{"compound": "amorphous MoO3 with 4.1 OH per nm² (a model of molybdenum's native oxide)", "system": "reaction [C4H9O3P]H* + Ru(EtCp)2 → [C4H9O3P]Ru(EtCp)* + EtCpH (Ru(EtCp)2 = bis(ethylcyclopentadienyl)ruthenium) at a full inhibitor layer of butylphosphonic acid (bound by BuPO3H2 + OH* → PC4H10O3* + H2O; 3.4 per nm²), 1.46 nm² cell", "method": "optB88-vdW//r²SCAN+rVV10", "remark": "not checked against measurements; its electronic state is in doubt; may be too low, as electrons probably enter the slab's coarsely sampled conduction band; one patch of a glass that a learned potential made", "transition-state energy (relative to the separated reactants) [eV]": 1.31, "activation barrier (from the adsorbed state) [eV]": 2.37, "reaction energy (from the separated reactants to the separated products) [eV]": 1.85}